compound, space group, system, method, remark, semilocal ionisation energy [eV], semilocal electron affinity [eV]
Ba2SrBeO4 (211), No. 15, atoms: as cut, r²SCAN+rVV10, -, 2.08, -1.21
TlGaF6 (2-1-16), No. 148, -, r²SCAN+rVV10, about 0.7 eV more on a face of like energy, 10.10, 6.49